{"formula": "Ruddlesden-Popper dibarium stannate", "sg": "I4/mmm, No. 139", "case": "+3% strain applied along the [100] axis", "xc": "DD-r²SCANH", "calculated bandgap [eV]": 5.18}